According to PBEsol, a neutral missing Pb atom in rock-salt lead telluride [Fm3̄m, No. 225] (Pb-rich case, periodic cell with 32 atoms) has a defect formation energy of 2.21 eV.
According to AM05, the (010) surface of NiCuAl [Cm] (6.8 Å film) (remark: doubtful: it includes the strain energy of another functional's geometry) has a surface energy γ of 2.26 J m⁻².
At the r²SCAN level, a Zn substitutional on Mg in inverse spinel magnesium ferrite [Imma, No. 74] (on 1 of 4 sublattice sites) shows a net magnetic moment of the simulation cell (spin only) of 0.000 μB and a maximum local spin moment of 4.082 μB.
At the r²SCAN level, AgCuIn₄ [I422, No. 97] shows an electronic DOS in a window of about ±0.2 eV centered on the Fermi energy of 0.372 states/eV per atom.
At the HSE06@PBE level, the AlInO₃ (112̄0) surface [R3c, No. 161] (slab thickness = 5.2 Å) shows a calculated minimum direct band gap of 3.124 eV.
According to optB86b-vdW, the GePd₂Si (010) surface [Pmc2₁, No. 26] (slab thickness = 18.8 Å) has a work function φ of 4.56 eV.
According to PBEsol, the Ge₂NbSi₂Ti (100) surface [C2, No. 5] (slab thickness = 4.3 Å) has a work function φ of 4.46 eV.
According to vdW-DF-cx, a freestanding sheet of BiSbTe₃ [C2/m, No. 12] (thickness 1 layer) (remark: doubtful: it includes the strain energy of another functional's geometry) has a formation energy per atom of -0.10 eV/atom.
At the PBEsol level, the (100) surface of rutile CrO2 [P42/mnm] (6.6 Å film) shows a work function φ of 6.03 eV.
According to MACE-MPA-0+D3(BJ) (machine-learned potential), full-Heusler NbFe2Al [Fm-3m] has a formation energy per atom of -0.42 eV/atom.
According to PBEsol, the Al₅Cu₃Ru₂ (100) surface [C2/m, No. 12] (slab thickness = 12.1 Å) has an electronic DOS in a window of about ±0.2 eV centered on the Fermi energy of 0.446 states/eV per atom.
At the PBE+D3 level, bcc indium (remark: doubtful) shows an electronic DOS in a window of about ±0.4 eV centered on the Fermi energy of 0.502 states/eV per atom.
According to SevenNet-l3i5+D3(BJ) (machine-learned potential), BiSbSeTe₂ [R3m, No. 160] has a polycrystalline shear modulus in the Voigt-Reuss-Hill approximation of 16.58 GPa, a VRH Young's modulus of 44.12 GPa, an elastic stiffness coefficient c11 of 70.63 GPa, an elastic stiffness coefficient c12 of 30.80 GPa, an elastic stiffness coefficient c13 of 35.63 GPa and an elastic stiffness coefficient c33 of 49.38 GPa.
At the PBEsol level, the FeMnNiPd (110) surface [P4mm, No. 99] (slab thickness = 5.7 Å) shows a work function φ of 4.58 eV.
According to PBE, TaNbAs2O10 [P4mm] has an atomic volume of 13.4 Å3/atom.
At the PBE level, the As₃Ca₂CsRb₄ (100) surface [I4/mmm, No. 139] (slab thickness = 5.5 Å) shows a calculated minimum direct band gap of 0.216 eV.